| crystal | space group | case | functional | elastic strain energy [meV per atom] | average of the two in-plane principal stresses (tension taken as positive) [GPa] |
|---|---|---|---|---|---|
| MnFePt₆ | P4/mmm | under biaxial strain of -0.8% in the (100) plane | PET-OMat-S (machine-learned potential) | 1.334 | -1.867 |